First-principles data

With PBE, we obtain for Si substituting for Ga in a sheet of InGaSe2 (1 in 9) (remark: doubtful) a M_tot per cell of 0.174 μ_B and a maximum atom-resolved spin moment of 0.022 μ_B.
Calculations on the (112̄0) CuTiO₂ surface in No. 166 (film 7.3 angstroms in thickness) with PBE yield an electron work function of 3.22 eV.
With HSE06@PBE, we obtain for an ultrathin sheet of Ga₂SeS in No. 164 (N = 3 layers) a calculated VBM–CBM gap of 2.33 eV.
Calculations on the (112̄0) MoRu surface in No. 187 (film 6.8 angstroms in thickness) with PBEsol yield a mean nearest-neighbor separation of 2.580 Å, a z_max − z_min of the slab's atomic positions of 5.287 Å and a smallest interatomic separation of 2.552 Å.
With PBE, we obtain for KNaH₂ in No. 123 an elastic Debye temperature θD of 381.2 K.
Calculations on the point defect V_Sb× in CuMnSb in No. 119 (24-atom supercell, referenced to the pure elements) with PBEsol yield an energy of formation of 2.92 eV.
With PBEsol, we obtain for the point defect Br_Se in a sheet of VSe₂ (vanadium diselenide) (with 12.5% bromine) a near-Fermi-level density of states (DOS, window half-width ≈ 0.4 eV) of 0.574 states/eV per atom, a spin polarisation in the vicinity of the Fermi level of -14.13 %, a M_tot per cell of 2.974 μ_B and a maximum atom-resolved spin moment of 0.979 μ_B.
Calculations on the (001) surface plane of YNbO₄ (yttrium niobate) in No. 13 (film 5.3 angstroms in thickness) with PW91 yield a VBM depth below vacuum of 7.12 eV.
With r²SCAN+rVV10, we obtain for Al substituting for Pb (4-fold site) in PbHfO3 in Pbam (1 in 8) (remark: doubtful: it includes the strain energy of another functional's geometry) a substitution energy E_sub of -0.47 eV.
Calculations on Na₄SiGeS₅O in No. 8 with r2SCAN yield an electron effective mass of 0.58 mₑ.
With PBE, we obtain for the (010) CoWP surface in No. 62 (film 7.5 angstroms in thickness) a near-Fermi-level density of states (DOS, window half-width ≈ 0.2 eV) of 0.986 states/eV per atom.
Calculations on InAlAsSb in Pmn21 with PET-MAD-S 1.6+D3(BJ) (machine-learned potential) yield a volume of 28.4 Å³/atom.
With PBE, we obtain for the (010) RhPtO₄ surface in No. 65 (film 9.7 angstroms in thickness) a near-Fermi-level density of states (DOS, window half-width ≈ 0.2 eV) of 0.622 states/eV per atom.
With PBEsol, we obtain for the (010) surface of NaNO2 in Imm2 (5.4 Å film) a surface formation energy of 0.32 J/m^2.
With r2SCAN, we obtain for the (001) HfTa₂Ge₆ surface in No. 21 (film 13.7 angstroms in thickness) a mean nearest-neighbor separation of 2.667 Å, a z_max − z_min of the slab's atomic positions of 11.71 Å and a smallest interatomic separation of 2.585 Å.
With r²SCAN+rVV10, we obtain for the (11-20) surface of KBiS2 in R-3m (8.2 Å film) (remark: doubtful: it includes the strain energy of another functional's geometry) a surface formation energy of 0.46 J/m^2.